Calculated properties

formula, space group, case, theory, remark, electron band mass [m_0], observed
NaLiAsPN4, I-4, +0.75% uniaxial strain along [001], PBEsol, -, 0.52, -
SnSi7C8, Pm, +6.75% shear strain between [010] and [001], LDA, -, 0.35, -
ordered GeS0.5Se0.5, "Pmn2_1, no. 31", -, r2SCAN, -, 0.28, -
Li3PS4, Pmn21, -, PBEsol, -, 0.82, -
ordered WS0.5Se1.5, "Pmn2_1, no. 31", -, GFN1-xTB (tight binding), doubtful, 0.61, -
ordered In0.5Sc0.5N, "P3m1, no. 156", -, LDA, -, 0.22, -
Mg2TiGeO6, "R3, no. 146", -, PBE, doubtful: the differences between the cells may be largely numerical noise or rounding, 1.39, -
ordered Si0.625Ge0.375, "P-43m, no. 215", at 2 GPa, PBE+D3(BJ), -, 0.31, -
MgZnAsF, "P3m1, no. 156", -, PBE+D3(BJ), -, 0.23, -
titanium(IV) oxide (TiO2), "Fm-3m, no. 225", on the lattice of ZrO2, r2SCAN, -, 1.08, "unstrained TiO2 (anatase, I41/amd): electron mass 1 m_e (smallest effective mass, slightly oxygen-deficient)"
ordered W0.75Mo0.25Te2, "P-6m2, no. 187", -2.4% uniaxial strain along [11-20], PBEsol, doubtful, 0.44, -
silicon(IV) oxide (SiO2), "Ima2, no. 46", "+1.5% biaxial strain in the (001) plane, other dimensions held", revPBE+D3, doubtful: it relaxed to a cell whose proportions differ from the given one's by over 8%, 1.19, "SiO2 (amorphous): electron mass 0.5 m_e (film, tunnelling effective mass, thermally grown thin oxide, Fowler-Nordheim tunnelling)"
YSc3In2N6, "Cm, no. 8", -1.5% uniaxial strain along [100], PBE, doubtful, 0.37, -
Cs2AgBiIBr5, "I4mm, no. 107", at 4 GPa, PBE, -, 0.26, -
scandium orthotantalate (ScTaO4), "P2_1/c, no. 14", on the lattice of YTaO4, MS2, doubtful, 0.70, -
ordered WS1.5Se0.5, -, "nanosheet, +4% biaxial strain in its plane", GFN1-xTB (tight binding), -, 0.37, -
zinc monoxide (ZnO), "P4_2/mnm, no. 136", +1% biaxial strain in the (001) plane, r2SCAN, -, 0.20, unstrained ZnO (P63mc): electron mass 0.28 m_e (density-of-states)
monoclinic indium digermanate, -, +1.2% uniaxial strain along [001], PBEsol, -, 0.23, -
BaCaTi2O6, "Amm2, no. 38", on the lattice of BaSrTi2O6, PBE+U, -, 0.82, -
HfWO5, "Pm, no. 6", +1.2% shear strain between [010] and [001], r2SCAN, -, 0.75, -
Ca2TiPtO6, "C2/m, no. 12", -, PBEsol, -, 0.83, -
lead scandium tantalum oxide (Pb2ScTaO6), "P4/mmm, no. 123", -, PBE, doubtful, 0.47, -
AlBN2, "Pmm2, no. 25", -, LDA, -, 0.50, -
HfSn3O8, "C222, no. 21", -0.75% biaxial strain in the (001) plane, mBJ, -, 0.42, -
lead zirconate titanate 50/50 (Pb2ZrTiO6), "P4mm, no. 99", -, PBEsol, doubtful, 1.04, -
SnSi5C6, "P3m1, no. 156", -2.4% biaxial strain in the (0001) plane, PBE+D3, -, 0.52, -
10H-zinc monosulfide, "P6_3mc, no. 186", -, PBE, -, 0.17, ZnS (phase not stated): electron mass 0.28 m_e (at Γ)
MgLa2TiO6, "P2_1/c, no. 14", +2.25% shear strain between [010] and [100], LDA, doubtful, 2.09, -
Mg2Cd2ZnHgTe6, "C2, no. 5", -1% biaxial strain in the (100) plane, r2SCAN, -, 0.12, -
open-framework elemental silicon (Si24), "Cmcm, no. 63", "+3% biaxial strain in the (100) plane, other dimensions held", r2SCAN+rVV10, -, 0.28, unstrained Si (phase not stated): electron mass 0.19 m_e (lowest value of the anisotropic mass)
titanium orthosilicate (TiSiO4), "Cmmm, no. 65", -, PW91, -, 0.85, -
Zn2SnGeO6, "C2/m, no. 12", +2% uniaxial strain along [001], PBE, -, 0.21, -